DFT results

DFT (LDA) run on RbTaO3 [Pm-3m] finished: mean clamped-ion dielectric constant = 5.746, directionally averaged long-wavelength refractive index = 2.397, birefringence (ne − no) = 0.000
r2SCAN+D3(BJ) run on BeNaAs [P6_3/mmc] finished: mean clamped-ion dielectric constant = 7.140, directionally averaged long-wavelength refractive index = 2.672
DFT-r2SCAN run on Ca4LiB3N6 [Im-3m], on the lattice of LiSr4B3N6 finished: mean clamped-ion dielectric constant = 3.915, directionally averaged long-wavelength refractive index = 1.979, birefringence (ne − no) = 0.000
DFT-PBEsol run on Rb2GeClBr3 [Immm] (remark: doubtful) finished: mean clamped-ion dielectric constant = 5.021, directionally averaged long-wavelength refractive index = 2.241